| crystal | space group | method | largest local spin magnetic moment μ_spin [Bohr magnetons] |
|---|---|---|---|
| SrNi2Bi2 intermetallic | P21/m | DFT (PBE) | 0.000 |